DFT results

a-Si3N4 slab terminated by NH2 (4.3 nm⁻²) and NH (4.3 nm⁻²), reaction N-H* + B2H6 → N-B2H5* + H2, 1.16 nm² supercell
functional: r2SCAN+rVV10
remark: its edge-sharing tetrahedra may be unusually reactive; one patch of a glass that a learned potential made; other bonds change too; the slab has a lower form
length of the B-N bond created by the reaction, measured in the product: 1.42 Å